First-principles data

1. Ti₃VRh₄ [I4/mmm, no. 139]: MACE-MPA-0 (machine-learned potential) formation energy from the elements -0.63 eV/atom
2. Rh5SiGe2 [Pmc21]: HSE06 formation energy from the elements -0.76 eV/atom
3. V₄MoIr₅ [P4/mmm, no. 123]: r2SCAN+SOC (remark: doubtful: it includes the strain energy of another functional's geometry) formation energy from the elements -0.51 eV/atom
4. VPt₄ [I4/m, no. 87]: WC (remark: doubtful: it includes the strain energy of another functional's geometry) formation energy from the elements -0.38 eV/atom
5. NiSnBi [R-3m]: BEEF-vdW (remark: doubtful: it includes the strain energy of another functional's geometry) formation energy from the elements -0.04 eV/atom
6. SrZnO₂ [R3̄m, no. 166]: PBEsol formation energy from the elements -2.04 eV/atom
7. ordered Sn₀.₂₅Si₀.₇₅O₂ [P3, no. 143]: PBEsol formation energy from the elements -2.39 eV/atom
8. YScIrNi [F-43m]: rev-vdW-DF2 (remark: doubtful: it includes the strain energy of another functional's geometry) formation energy from the elements -0.72 eV/atom
9. ordered PuAs₀.₇₅P₀.₂₅ [Pm3̄m, no. 221]: PBEsol formation energy from the elements -1.18 eV/atom
10. Bi₂Sb₂SeTe₅ [P2/m, no. 10]: LDA formation energy from the elements -0.18 eV/atom
11. AgGa₃Al [P6₃mc, no. 186]: HSE06 (remark: doubtful: it includes the strain energy of another functional's geometry) formation energy from the elements 0.03 eV/atom
12. Mg₂RuSn [P6₃/mmc, no. 194]: r2SCAN formation energy from the elements -0.18 eV/atom
13. Cs₂SnCl₂I₂ [I4/mmm, no. 139]: SevenNet-l3i5 (machine-learned potential) formation energy from the elements -1.46 eV/atom
14. Co3Ni3Cu4 [P3m1]: PBEsol formation energy from the elements 0.02 eV/atom
15. NbVSi [Pnma, no. 62]: N12 (remark: doubtful: it includes the strain energy of another functional's geometry) formation energy from the elements -0.83 eV/atom
16. MgTe [Pmmn, no. 59]: HSE06 formation energy from the elements -0.98 eV/atom; vs expt.: MgTe (wurtzite, P63mc): formation enthalpy -209.3 kJ/mol (298 K)
17. CaBi₂O₄ [C2/m, no. 12]: SOGGA (remark: doubtful: it includes the strain energy of another functional's geometry) formation energy from the elements -1.76 eV/atom
18. InSbGeTe4 [R3m], sheet, 1 layer: r2SCAN (remark: doubtful: it includes the strain energy of another functional's geometry) formation energy from the elements -0.17 eV/atom
19. Pt₂Ni [I4₁/amd, no. 141]: r2SCAN formation energy from the elements -0.08 eV/atom
20. Ba₂Pt₂In [C2/c, no. 15]: HSE06 (remark: doubtful: it includes the strain energy of another functional's geometry) formation energy from the elements -0.83 eV/atom
21. In4GaAs2N3 [C2/m]: LDA (remark: doubtful: it includes the strain energy of another functional's geometry) formation energy from the elements 0.03 eV/atom
22. CsRb₃Cd₂Sn₂Te₈ [P222, no. 16]: LDA (remark: doubtful: it includes the strain energy of another functional's geometry) formation energy from the elements -0.64 eV/atom
23. Si₄As₃NO₂ [P1, no. 1]: TM (remark: doubtful: it includes the strain energy of another functional's geometry) formation energy from the elements -0.85 eV/atom
24. CsPbInCl₆ [P312, no. 149]: TM (remark: doubtful: it includes the strain energy of another functional's geometry) formation energy from the elements -1.46 eV/atom
25. Cd₄S₂SeTe [Amm2, no. 38]: PBEsol formation energy from the elements -0.52 eV/atom
26. Sc₆Sn₂S [P3̄m1, no. 164]: SCAN (remark: doubtful: it includes the strain energy of another functional's geometry) formation energy from the elements -0.84 eV/atom
27. Mg₃PtPd [Cmcm, no. 63]: rev-vdW-DF2 (remark: doubtful: it includes the strain energy of another functional's geometry) formation energy from the elements -0.55 eV/atom
28. Y₄Ir₃Au [P4/mmm, no. 123]: r2SCAN formation energy from the elements -0.91 eV/atom
29. Ag₂PdSnF₈ [P1̄, no. 2]: r2SCAN formation energy from the elements -1.86 eV/atom
30. Ca₂AsH [P4/nmm, no. 129]: N12 formation energy from the elements -0.77 eV/atom
31. MgZrNi2 [Amm2]: SevenNet-0 (machine-learned potential) formation energy from the elements -0.31 eV/atom
32. Al₂Ti₂GeO₉ [C2/m, no. 12]: TM (remark: doubtful: it includes the strain energy of another functional's geometry) formation energy from the elements -2.63 eV/atom